[GGA-PBEsol] monoclinic ScYO3 (P2_1/m): calculated min. direct gap = 3.200 eV
[DD-r2SCANH] monoclinic Ba2CaO3 (C2/c), +1.2% shear strain between [001] and [010]: calculated min. direct gap = 5.711 eV
[MGGAC] rhombohedral ordered In0.2Ga0.8P0.6As0.4 (R3m): calculated min. direct gap = 1.865 eV
[BLYP] orthorhombic Pb2SnS3 (Immm), +1.5% biaxial strain in the (010) plane, other dimensions held: calculated min. direct gap = 0.509 eV
[mTASK] trigonal Ca3SSe2 (P-3m1), on the lattice of Sr3SSe2: calculated min. direct gap = 4.966 eV
[r2SCAN+D3(BJ)] CdI2-type SiS2, +1% uniaxial strain along [11-20]: calculated min. direct gap = 2.309 eV
[Hartree-Fock] Hg2Zn3Se4Te (R3m), +1% biaxial strain in the (0001) plane, other dimensions held: calculated min. direct gap = 6.203 eV
[HSE12s] CuPt-ordered Ga0.5Al0.5As, +1.5% biaxial strain in the (0001) plane, other dimensions held: calculated min. direct gap = 1.525 eV
[HLE17] HfSe2Cl2 (P-1): calculated min. direct gap = 1.780 eV
[GGA-PBEsol] monoclinic ordered Sc0.75Al0.25N (C2/m), +1.5% biaxial strain in the (001) plane, other dimensions held: calculated min. direct gap = 1.223 eV
[HSE] Na2TeO4 (I-42m): calculated min. direct gap = 4.905 eV
[HSE] monoclinic Ga4NP2As (Cm), +2.4% biaxial strain in the (001) plane: calculated min. direct gap = 0.493 eV